1. (100)-oriented Na<sub>2</sub>BiSbO<sub>4</sub> surface [No. 5], t<sub>film</sub> = 5.9 Å: GGA-PBE specific surface energy 0.4 J/m^2
2. (11-20)-oriented TiBi<sub>2</sub>AlO<sub>6</sub> surface [No. 148], t<sub>film</sub> = 8.3 Å: LDA (remark: doubtful: it includes the strain energy of another functional's geometry) specific surface energy 1.0 J/m^2
3. tetragonal LaOCl [P4/nmm], (100) surface, 8.1 Å film: MACE-MPA-0 (machine-learned potential) specific surface energy 0.7 J/m^2
4. (010)-oriented ordered Zr<sub>0.5</sub>Ti<sub>0.5</sub>Si surface [No. 31], t<sub>film</sub> = 20.1 Å: GGA-PBE (remark: doubtful: it includes the strain energy of another functional's geometry) specific surface energy 2.4 J/m^2
5. (010)-oriented Ga<sub>3</sub>P<sub>2</sub>As surface [No. 8], t<sub>film</sub> = 11.7 Å: LDA (remark: doubtful: it includes the strain energy of another functional's geometry) specific surface energy 0.9 J/m^2
6. (100)-oriented NiCu<sub>2</sub> surface [No. 71], t<sub>film</sub> = 6.2 Å: r²SCAN (remark: doubtful: it includes the strain energy of another functional's geometry) specific surface energy 2.1 J/m^2
7. (100)-oriented PdNiGeSi surface [No. 31], t<sub>film</sub> = 10.0 Å: r²SCAN specific surface energy 1.4 J/m^2
8. NbSiC2 [R3m], (11-20) surface, 4.8 Å film: GGA-PBEsol specific surface energy 2.0 J/m^2
9. CoNiSi4 [R-3m], (11-20) surface, 7.6 Å film: PET-OMat-S (machine-learned potential) specific surface energy 1.5 J/m^2
10. Ga3PAs2 [Imm2], (100) surface, 8.0 Å film: PET-MAD-S 1.6 (machine-learned potential) specific surface energy 0.7 J/m^2
11. Al3AsSb2 [P3m1], (11-20) surface, 6.4 Å film: GGA-PBEsol specific surface energy 0.7 J/m^2
12. RuIr [R-3m], (11-20) surface, 6.8 Å film: revPBE (remark: doubtful: it includes the strain energy of another functional's geometry) specific surface energy 2.7 J/m^2
13. (110)-oriented half-Heusler LuNiSb surface, t<sub>film</sub> = 10.9 Å: optB88-vdW (remark: doubtful: it includes the strain energy of another functional's geometry) specific surface energy 1.4 J/m^2
14. (001)-oriented Pt surface, t<sub>film</sub> = 5.9 Å: MEAM (force field) specific surface energy 2.3 J/m^2; vs measured: Pt (Fm-3m): mean surface energy = 2.28 J/m² (solid at melting point)
15. (100)-oriented D022 VPd<sub>3</sub> surface, t<sub>film</sub> = 7.6 Å: MEAM (force field) specific surface energy 2.2 J/m^2
16. (010)-oriented ordered Hf<sub>0.5</sub>Zr<sub>0.5</sub>O<sub>2</sub> surface [No. 59], t<sub>film</sub> = 7.1 Å: GGA-PBE (remark: doubtful: it includes the strain energy of another functional's geometry) specific surface energy 0.9 J/m^2
17. zinc-blende AlP [F-43m], (110) surface, 3.9 Å film: PBE+D3(BJ) specific surface energy 1.0 J/m^2
18. (11-20)-oriented ZrRuN<sub>2</sub> surface [No. 166], t<sub>film</sub> = 10.0 Å: PBE+rVV10L (remark: doubtful: it includes the strain energy of another functional's geometry) specific surface energy 3.1 J/m^2
19. (10-10)-oriented WN surface [No. 186], t<sub>film</sub> = 9.9 Å: r²SCAN specific surface energy 1.2 J/m^2
20. (001)-oriented MgTiO<sub>3</sub> surface [No. 12], t<sub>film</sub> = 6.4 Å: GGA-PBE (remark: doubtful: it includes the strain energy of another functional's geometry) specific surface energy 0.5 J/m^2
21. (010)-oriented ordered In<sub>0.8</sub>Al<sub>0.2</sub>As<sub>0.4</sub>Sb<sub>0.6</sub> surface [No. 8], t<sub>film</sub> = 4.5 Å: PBE+D3(BJ) (remark: doubtful: it includes the strain energy of another functional's geometry) specific surface energy 0.6 J/m^2
22. IrPd2NiGe2 [P4/nmm], (100) surface, 5.6 Å film: GGA-PBE (remark: doubtful: it includes the strain energy of another functional's geometry) specific surface energy 1.4 J/m^2
23. (001)-oriented rock-salt CsCl surface, t<sub>film</sub> = 7.1 Å: GGA-PBE specific surface energy 0.1 J/m^2
24. (111)-oriented NiSi<sub>2</sub> surface [No. 225], t<sub>film</sub> = 12.6 Å: PET-OMAD-S (machine-learned potential) specific surface energy 1.1 J/m^2
25. (11-20)-oriented CrPtTe<sub>2</sub> surface [No. 164], t<sub>film</sub> = 8.4 Å: GGA-PBE (remark: doubtful: it includes the strain energy of another functional's geometry) specific surface energy 0.3 J/m^2
26. (001)-oriented MnNi<sub>2</sub>Ge<sub>2</sub> surface [No. 63], t<sub>film</sub> = 5.0 Å: PET-OMat-S (machine-learned potential) specific surface energy 0.8 J/m^2
27. rutile TiO2 [P42/mnm], (001) surface, 7.4 Å film: WC (remark: doubtful: it includes the strain energy of another functional's geometry) specific surface energy 1.8 J/m^2; vs measured: TiO2 (rutile, P42/mnm): mean surface energy = 2.2 J/m² (calorimetry)
28. (11-20)-oriented PbSnSSe surface [No. 160], t<sub>film</sub> = 4.3 Å: GGA-PBE specific surface energy 0.1 J/m^2
29. (100)-oriented LaPd<sub>2</sub>Sb<sub>2</sub> surface [No. 129], t<sub>film</sub> = 4.6 Å: rev-vdW-DF2 (remark: doubtful: it includes the strain energy of another functional's geometry) specific surface energy 0.8 J/m^2
30. (111)-oriented fluorite-type CoSi<sub>2</sub> surface, t<sub>film</sub> = 12.4 Å: MACE-MPA-0 (machine-learned potential) specific surface energy 1.5 J/m^2
31. (0001)-oriented Ga<sub>3</sub>NO<sub>3</sub> surface [No. 176], t<sub>film</sub> = 4.7 Å: SevenNet-0 (machine-learned potential) specific surface energy 1.1 J/m^2
32. (11-20)-oriented CaCdF<sub>4</sub> surface [No. 166], t<sub>film</sub> = 5.7 Å: PET-MAD-S 1.6 (machine-learned potential) specific surface energy 0.8 J/m^2